First-principles data

According to r²SCAN, interstitial H in GeSi2N4 in Fd-3m has a change of the cell's net moment with one H atom added of 1 μB.
At the r²SCAN level, Al8Hf3Sc in R3m shows a formation energy of -0.51 eV per atom.